Computed values

zinc monoselenide (ZnSe) [P4_2/mnm]; GGA-PBEsol; hole eff. mass (directional harmonic avg.) 0.286 m0 [experimental value: ZnSe (zincblende, F-43m): hole mass 0.6 m_e (300 K)]
Ru3Ti2Sb2 [R3m]; GGA-PBEsol; hole eff. mass (directional harmonic avg.) 0.702 m0
LaBr2I [P21/m]; GGA-PBEsol; hole eff. mass (directional harmonic avg.) 0.778 m0; modulus of rigidity (Hill average) 15.30 GPa; VRH-averaged elastic modulus E 39.03 GPa; Poisson's ratio (Voigt–Reuss–Hill average) 0.276; v_L (polycrystal) 3.014 km/s; transverse sound velocity v_t of the polycrystalline aggregate 1.677 km/s
TaCd2N3 [Cmc2_1]; LDA; hole eff. mass (directional harmonic avg.) 1.343 m0
LaAlTe2 [Pm]; GGA-PBEsol; hole eff. mass (directional harmonic avg.) 0.120 m0; modulus of rigidity (Hill average) 35.27 GPa; VRH-averaged elastic modulus E 87.19 GPa; Poisson's ratio (Voigt–Reuss–Hill average) 0.236; v_L (polycrystal) 4.055 km/s; transverse sound velocity v_t of the polycrystalline aggregate 2.383 km/s
AlIrFeTi [F-43m]; rMS-RPBEl; hole eff. mass (directional harmonic avg.) 0.381 m0
ordered Cs0.5K0.5AuCl4 [P-1], superlattice, 2/2 stacking; GGA-PBEsol (remark: doubtful); hole eff. mass (directional harmonic avg.) 5.036 m0
PdNiTl2Cs2Se4 [Pmn2_1], superlattice, 2/2 stacking; r2SCAN-L (remark: doubtful); hole eff. mass (directional harmonic avg.) 1.970 m0